DFT results

NaMgAgF6 (P312) by SevenNet-l3i5 (machine-learned potential) => lowest optical phonon at the zone centre (negative if imaginary) 121.7 cm⁻¹
Rb₃Li₂I₅ (Immm) by PBEsol => lowest optical phonon at the zone centre (negative if imaginary) 23.71 cm⁻¹, mean electronic relative permittivity 3.441, long-wavelength refractive index (mean over directions) 1.855
YCoAl5 (P4/mmm), +1% uniaxial strain along [100] by r2SCAN => lowest optical phonon at the zone centre (negative if imaginary) 160.2 cm⁻¹
SnGe₃Pb₈ (P3m1) by PBEsol => lowest optical phonon at the zone centre (negative if imaginary) 13.73 cm⁻¹
Rb₂CuBr₃Cl (Amm2) by r2SCAN (remark: not the ground state) => lowest optical phonon at the zone centre (negative if imaginary) 41.68 cm⁻¹
WVIr2 (P4/mmm) by PET-OMat-S (machine-learned potential) => lowest optical phonon at the zone centre (negative if imaginary) 92.47 cm⁻¹
TiPdAl5 (P4/mmm) by SevenNet-0 (machine-learned potential) => lowest optical phonon at the zone centre (negative if imaginary) 89.83 cm⁻¹
CoCu₂Sn₂ (P-6m2) by HSE12s => lowest optical phonon at the zone centre (negative if imaginary) 104.0 cm⁻¹